DFT results

Crystal & Case & Method & Remark & Thermochemical threshold energy at 0 K [eV] \\
\hline
the gas-phase dissociative electron attachment e⁻ + Nb(NtBu)Br → Nb(NtBu) + Br⁻ & - & PBE0-D3(BJ)//ωB97X-D3(BJ) & not checked against measurements & 0.77 \\
Cl⁺ fragment ion production via e⁻ + SCl3 → SCl2 + Cl⁺ + 2e⁻ in the gas phase & - & CCSD(T)//ωB97X-D3(BJ) & not checked against measurements & 13.51 \\
LaCl2(C2H4) + Cl⁻ channel of DEA to gaseous LaCl3(C2H4) & - & CCSD(T)//ωB97X-D3(BJ) & not checked against measurements & 1.31 \\
H⁺ fragment ion production via e⁻ + SiH3(OH) → SiH2(OH) + H⁺ + 2e⁻ in the gas phase & - & CCSD(T)//ωB97X-D3(BJ) & not checked against measurements & 17.55 \\
the gas-phase dissociative ionization e⁻ + AlMe2(NEtMe) → AlMe2⁺ + NEtMe + 2 e⁻ & - & B2GP-PLYP-D3(BJ)//ωB97X-D3(BJ) & not checked against measurements & 10.15 \\
gas-phase dissociative electron attachment e⁻ + B(allyl)Me2 → BMe2⁻ + allyl & - & PBE0-D3(BJ)//ωB97X-D3(BJ) & not checked against measurements & 3.67 \\
the gas-phase dissociative ionization e⁻ + Ru(cod)(CO)3 → Ru(cod)(CO)2 + CO⁺ + 2 e⁻ & cod: 1,5-cyclooctadiene & B2GP-PLYP-D3(BJ)//ωB97X-D3(BJ) & not checked against measurements & 15.51 \\
the gas-phase dissociative ionization e⁻ + Ta(NtBu)(NEtMe)3 → Ta(NEtMe)3 + NtBu⁺ (rearranged) + 2 e⁻ & - & ωB97M-V//ωB97X-D3(BJ) & not checked against measurements & 12.20 \\
gas-phase dissociative ionization e⁻ + GeHMeCl → GeMeCl + H⁺ + 2 e⁻ & - & CCSD(T)//ωB97X-D3(BJ) & not checked against measurements & 15.44 \\
gas-phase dissociative electron attachment e⁻ + Ru(MeCp) → Ru + MeCp⁻ & - & CCSD(T)//ωB97X-D3(BJ) & not checked against measurements; some of this molecule's thresholds have a large triples correction; an atom's spin-orbit lowering may be too small & 1.75 \\
N⁺ fragment ion production via e⁻ + CH2FCN → CH2FC + N⁺ + 2e⁻ in the gas phase & parent molecule: fluoroacetonitrile & CCSD(T)//ωB97X-D3(BJ) & - & 23.37 \\
Br⁺ fragment ion production via e⁻ + GaBr3 → GaBr2 + Br⁺ + 2e⁻ in the gas phase & - & B2GP-PLYP-D3(BJ)//ωB97X-D3(BJ) & not checked against measurements & 15.16 \\
gas-phase dissociative electron attachment e⁻ + EtCpH → C5H5⁻ (SMILES [C]1=CC=CC1) + C2H5 & parent molecule: 1-ethylcyclopentadiene & r2SCAN-D4//ωB97X-D3(BJ) & not checked against measurements & 3.11 \\
gas-phase dissociative electron attachment e⁻ + C5Me5 → C10H14⁻ (SMILES C=C1C(C)=C(C)C(C)=C1C) + H & parent molecule: pentamethylcyclopentadienyl radical & B2GP-PLYP-D3(BJ)//ωB97X-D3(BJ) & not checked against measurements & 1.93 \\
gas-phase dissociative electron attachment e⁻ + PH(NHMe)2 → P(NHMe)2⁻ + H & - & PBE0-D3(BJ)//ωB97X-D3(BJ) & not checked against measurements & 2.73 \\
gas-phase electron-impact dissociative ionization SeCl(NH2) + e⁻ → NH2⁺ + SeCl + 2e⁻ & - & r2SCAN-D4//ωB97X-D3(BJ) & not checked against measurements & 13.57 \\
gas-phase dissociative electron attachment e⁻ + InMe2I → InMe2 + I⁻ & - & B2GP-PLYP-D3(BJ)//ωB97X-D3(BJ) & not checked against measurements & 0.32 \\
CCl2CCl + H⁻ channel of DEA to gaseous C2HCl3 & parent molecule: trichloroethylene & CCSD(T)//ωB97X-D3(BJ) & not checked against measurements & 4.00 \\
gas-phase dissociative electron attachment e⁻ + PhCOOH → C7H5O2 (SMILES [O]C(=O)c1ccccc1) + H⁻ & parent molecule: benzoic acid & r2SCAN-D4//ωB97X-D3(BJ) & not checked against measurements & 3.57 \\
gas-phase dissociative ionization e⁻ + CoCp(C2H4)2 → CoCp(C2H4) + C2H4⁺ + 2 e⁻ & - & ωB97M-V//ωB97X-D3(BJ) & not checked against measurements; the double hybrid and the other functionals disagree & 10.65 \\
the gas-phase dissociative electron attachment e⁻ + Sn(SH)3 → Sn(SH)2⁻ + SH & - & CCSD(T)//ωB97X-D3(BJ) & not checked against measurements & 0.03 \\
gas-phase dissociative ionization e⁻ + Si(vinyl)F → SiF⁺ + C2H3 + 2 e⁻ & - & PBE0-D3(BJ)//ωB97X-D3(BJ) & not checked against measurements & 11.09 \\
Sn⁺ formation with allyl radical loss by electron impact in the gas phase (e + Sn(C3H5) → Sn⁺ + C3H5 + 2e) & - & B2GP-PLYP-D3(BJ)//ωB97X-D3(BJ) & not checked against measurements & 9.17 \\
the gas-phase dissociative electron attachment e⁻ + Ru(CO)2(N2) → Ru(CO)2⁻ + N2 & - & r2SCAN-D4//ωB97X-D3(BJ) & not checked against measurements & -0.50 \\